compound  space group  functional  mean electron mass [m_e]
YTaN2O  No. 26  HSE06  0.59